1. AgCN4H4 (space group P-1), neutral N-on-Ag antisite, 40-atom cell: B3PW91 (remark: doubtful) theoretical widest gap near the Fermi level 1.986 eV